Calculated properties

Ba3 Fe3 O14 Si2 Ta1 in P321, no. 150, neutral barium monovacancy, 46-atom host supercell, chemical potentials taken from the elemental phases | HSE06 (remark: not the ground state; doubtful: it includes the strain energy of another functional's geometry) | defect formation energy: 10.5 eV